Computed values

Calculations on SrPd2In [P63/mmc] with HISS yield a density of states N(E) averaged over approximately EF ± 0.2 eV of 0.404 states/eV per atom.

Calculations on the (101̄0) face of Hf5 Mo1 N6 [P6̄2m, #189] (4.6 Å thick layer) with r2SCAN yield a density of states N(E) averaged over approximately EF ± 0.2 eV of 0.652 states/eV per atom.

Calculations on the (100) face of Ir1 Y3 [Pnma, #62] (7.2 Å thick layer) with r2SCAN yield a density of states N(E) averaged over approximately EF ± 0.2 eV of 1.270 states/eV per atom.

With LDA, we obtain for the (100) surface of CoCu2Al4 [C2/m] (12.5 Å film) a density of states N(E) averaged over approximately EF ± 0.2 eV of 0.527 states/eV per atom.